DFT-PBE gives rhombohedral Sc2Pt8GaSb (R3m) a density of electronic states g(E) within roughly 0.4 eV on either side of the Fermi level of 0.463 states/eV per atom. MS2 predicts that trigonal Ti3Nb3Al2C4 (P-3m1) (biaxial ε∥ = +3%, (10-10) plane) has a density of electronic states g(E) within roughly 0.4 eV on either side of the Fermi level of 0.323 states/eV per atom. DFT (r2SCAN) gives monoclinic W3Ti4MoSi8 (Pm) a density of electronic states g(E) within roughly 0.4 eV on either side of the Fermi level of 0.583 states/eV per atom. DFT-PBE gives hexagonal TaW2N3 (P-62c) (biaxial ε∥ = +2.4%, (0001) plane) a density of electronic states g(E) within roughly 0.4 eV on either side of the Fermi level of 0.489 states/eV per atom, a strain energy of 24.84 meV/atom and an average in-plane stress (σxx + σyy)/2 (tensile > 0) of 15.41 GPa. r²SCAN+rVV10 predicts that rhombohedral NbSi6C7 (R3m) has a density of electronic states g(E) within roughly 0.4 eV on either side of the Fermi level of 0.158 states/eV per atom. rev-vdW-DF2 predicts that trigonal W2Ta2S5Se3 (P3m1) has a density of electronic states g(E) within roughly 0.4 eV on either side of the Fermi level of 0.352 states/eV per atom. DFT-PBEsol gives monoclinic Na2Fe3P2Cl2 (C2/c) a density of electronic states g(E) within roughly 0.4 eV on either side of the Fermi level of 0.683 states/eV per atom, a spin polarization around the Fermi energy of -67.93 % and a largest local magnetic moment (spin contribution) of 2.081 μB. DFT-PBE predicts that orthorhombic PdPt3GeSi (Pmma) has a density of electronic states g(E) within roughly 0.4 eV on either side of the Fermi level of 0.436 states/eV per atom. vdW-DF-C09 predicts that rhombohedral HfZr2Nb2O10 (R-3m) (biaxial ε∥ = -1%, (0001) plane) (remark: doubtful) has a density of electronic states g(E) within roughly 0.4 eV on either side of the Fermi level of 0.514 states/eV per atom. optB86b-vdW gives Ti3ReS8 (P-6m2) (remark: doubtful) a density of electronic states g(E) within roughly 0.4 eV on either side of the Fermi level of 0.417 states/eV per atom. TPSS predicts that SnSi5C4Ge2 (P3m1) (+3% biaxial strain in the (10-10) plane) has a density of electronic states g(E) within roughly 0.4 eV on either side of the Fermi level of 0.204 states/eV per atom. optB88-vdW predicts that monoclinic Ni3CdGe4O8 (Pm) (remark: not the ground state) has a density of electronic states g(E) within roughly 0.4 eV on either side of the Fermi level of 0.344 states/eV per atom, a spin polarization around the Fermi energy of -64.28 % and a largest local magnetic moment (spin contribution) of 1.574 μB. DFT (LDA) gives monoclinic Cd6SSe3Te2 (C2/m) a density of electronic states g(E) within roughly 0.4 eV on either side of the Fermi level of 0.295 states/eV per atom. rev-vdW-DF2 predicts that orthorhombic TaW2ReS8 (Pmm2) has a density of electronic states g(E) within roughly 0.4 eV on either side of the Fermi level of 0.341 states/eV per atom. DFT (LDA) predicts that RuCu9Al2 (P-3m1) (at 10 GPa) has a density of electronic states g(E) within roughly 0.4 eV on either side of the Fermi level of 0.457 states/eV per atom. PBE+D3(BJ) gives monoclinic TaW3S2Se6 (Pm) (under uniaxial strain of +1.5% in the [001] direction) a density of electronic states g(E) within roughly 0.4 eV on either side of the Fermi level of 0.255 states/eV per atom, a strain energy of 0.764 meV/atom and a σ_uniaxial (tensile > 0) of 0.965 GPa. DFT (r2SCAN) gives AuAg (R-3m) a density of electronic states g(E) within roughly 0.4 eV on either side of the Fermi level of 0.298 states/eV per atom. DFT (LDA) gives rhombohedral Zn7SeTe6 (R-3m) a density of electronic states g(E) within roughly 0.4 eV on either side of the Fermi level of 0.397 states/eV per atom. DFT-PBE predicts that orthorhombic Fe3RhCo2 (Pmma) has a density of electronic states g(E) within roughly 0.4 eV on either side of the Fermi level of 0.822 states/eV per atom, a spin polarization around the Fermi energy of -57.73 % and a largest local magnetic moment (spin contribution) of 2.965 μB. DFT-PBEsol predicts that rhombohedral PtFe (R-3m) (biaxial ε∥ = -2%, (0001) plane) (remark: not the ground state) has a density of electronic states g(E) within roughly 0.4 eV on either side of the Fermi level of 1.193 states/eV per atom, a largest local magnetic moment (spin contribution) of 2.348 μB and an average in-plane stress (σxx + σyy)/2 (tensile > 0) of -11.05 GPa. In experiments on unstrained PtFe (CuAuI type, P4/mmm), the ordered moment is 2.8 μB (for Fe, 300 K, ordered, moment parallel to c, neutron diffraction). PBE+D3(BJ) predicts that trigonal ordered HfSe1.4Te0.6 (P3m1) (under +3.38% shear between [11-20] and [0001]) has a density of electronic states g(E) within roughly 0.4 eV on either side of the Fermi level of 0.189 states/eV per atom, a strain energy of 1.416 meV/atom and a shear stress τ of 0.530 GPa. TPSS gives trigonal Zr5NbN6 (P-3m1) (in the Ti5NbN6 lattice) a density of electronic states g(E) within roughly 0.4 eV on either side of the Fermi level of 0.281 states/eV per atom. DFT-PBEsol gives rhombohedral NbSiC2 (R3m) a density of electronic states g(E) within roughly 0.4 eV on either side of the Fermi level of 0.414 states/eV per atom. SCAN gives orthorhombic CoWP (Pnma) (under +3.6% shear between [010] and [001]) a density of electronic states g(E) within roughly 0.4 eV on either side of the Fermi level of 0.517 states/eV per atom. DFT (r2SCAN) predicts that TiZr2Ta5Si4 (Cmm2) has a density of electronic states g(E) within roughly 0.4 eV on either side of the Fermi level of 0.555 states/eV per atom. DFT (r2SCAN) gives monoclinic ordered PtS0.5Se1.5 (P2/m) (remark: doubtful: the average over energy may be far from the value at the Fermi level itself, and can even change the other way) a density of electronic states g(E) within roughly 0.4 eV on either side of the Fermi level of 0.180 states/eV per atom. DFT (r2SCAN) gives TiMo2ReSe8 (P-6m2) (remark: doubtful) a density of electronic states g(E) within roughly 0.4 eV on either side of the Fermi level of 0.292 states/eV per atom. AM05 predicts that Nb4Pd3P8 (P-4m2) (at 9 GPa) has a density of electronic states g(E) within roughly 0.4 eV on either side of the Fermi level of 0.396 states/eV per atom. DFT-PBEsol gives orthorhombic titanium(III) orthophosphate (TiPO4) (Cmcm) (remark: doubtful) a density of electronic states g(E) within roughly 0.4 eV on either side of the Fermi level of 0.267 states/eV per atom. DFT (r2SCAN) gives Ta3AlC2 MAX phase a density of electronic states g(E) within roughly 0.4 eV on either side of the Fermi level of 0.182 states/eV per atom. PBE+D3(BJ) gives orthorhombic NbW2MoSe8 (Pmm2) (biaxial ε∥ = -2.25%, (010) plane) (remark: doubtful) a density of electronic states g(E) within roughly 0.4 eV on either side of the Fermi level of 0.288 states/eV per atom. DFT-PBE predicts that La3Ge2N3O4 (Immm) (on the lattice of La3Ti2N3O4) (remark: doubtful) has a density of electronic states g(E) within roughly 0.4 eV on either side of the Fermi level of 0.057 states/eV per atom.